crystal, case, method, remark, "height of the crossing point above the initial-state minimum in the configuration coordinate diagram, hole capture at q = -1 [eV]", "activation barrier for capture of a hole at charge -1, Marcus model [eV]"
baddeleyite-type HfO2, "C interstitial, total magnetization (μB): 0 for q = 0, 1 for q = -1, metastable minimum for q = 0", r2SCAN meta-GGA, "one charge is never the lowest (negative U); the host also self-traps holes; such barriers missed their lab check, and real ones can be far lower", 0.60, 0.41